PBEsol+D3 run on AgLiIn2Se4 in I-4, with the lattice vectors of NaLiIn2Se4 finished: calculated lowest direct bandgap = 0.644 eV
r2SCAN-L run on WNi3 in P63/mmc finished: density of states within about 0.2 eV of the Fermi energy = 0.993 states/eV per atom
PBEsol run on MoNiGa in Imma finished: room-temperature resistivity = 32.3 μΩ·cm
LDA run on Pt2Al in Fm-3m finished: atomic volume = 15.5 Å³ per atom
HISS run on SnTiS2Se2 in P3m1 finished: calculated lowest direct bandgap = 1.234 eV
PBEsol run on YTiNO2 in I212121 finished: transverse wave speed cT in a polycrystalline solid = 4.316 km s⁻¹, Debye temperature from elastic constants = 638.5 K
PBEsol run on SnSi2 in I41/amd, biaxially strained by -1.5% in the (001) plane (remark: without LO-TO splitting) finished: highest Γ-point phonon frequency = 448 1/cm
r²SCAN run on Ni2Al3In in Pn-3m (remark: doubtful) finished: density of states within about 0.4 eV of the Fermi energy = 0.380 states/eV per atom